Computed values

At the PBEsol on HSE06 geometries level, the Ge_Si-B_C associate in 4H-silicon carbide (#186) (4H polytype, charge 0, spin 1/2, on the hexagonal site of Si and the quasi-cubic site of C, about C1 symmetry, nucleus: C with 3 Si at 1.88 to 1.89 Å and 1 Ge at 1.99 Å, 3.16 Å from the atom with the most spin) shows an isotropic ¹³C hyperfine coupling constant of 8.70 MHz, a ¹³C anisotropic hyperfine parameter b (A∥ = a + 2b) of 10.1 MHz and an integrated spin magnetization in the atom's Voronoi volume of 0.096 electrons.